formula  space group  functional  result
Sn3PtSe4S4  C2/m  PET-OMat-S (machine-learned potential)  isotropic shear modulus μ (Hill approximation) 23.16 GPa; polycrystalline Young's modulus (Hill) 57.18 GPa; highest Γ-point phonon frequency of the simulation cell 313.2 1/cm; mixing energy relative to Sn3PtS8 and Sn3PtSe8 in the R-3m structure 7.097 meV atom⁻¹; Poisson's ratio (Voigt–Reuss–Hill average) 0.235; longitudinal wave speed c_L in a polycrystal 3.510 km/s
ordered CdS0.2Se0.8  R3m  Stillinger-Weber (force field)  isotropic shear modulus μ (Hill approximation) 32.99 GPa; polycrystalline Young's modulus (Hill) 82.49 GPa; second-order elastic constant C11 101.7 GPa; second-order elastic constant C12 33.41 GPa; second-order elastic constant C13 29.87 GPa; second-order elastic constant C33 105.3 GPa
SnSiO4  C2221  SevenNet-0+D3(BJ) (machine-learned potential)  isotropic shear modulus μ (Hill approximation) 15.74 GPa; polycrystalline Young's modulus (Hill) 34.08 GPa; highest Γ-point phonon frequency of the simulation cell 989.8 1/cm
AlGa3Sb3Bi  Pmm2  PET-MAD-S 1.6 (machine-learned potential)  isotropic shear modulus μ (Hill approximation) 27.32 GPa; polycrystalline Young's modulus (Hill) 68.69 GPa; highest Γ-point phonon frequency of the simulation cell 304.8 1/cm; mixing energy relative to Ga4Sb3Bi and Al4Sb3Bi in the Pmm2 structure 6.913 meV atom⁻¹; Poisson's ratio (Voigt–Reuss–Hill average) 0.257; longitudinal wave speed c_L in a polycrystal 3.848 km/s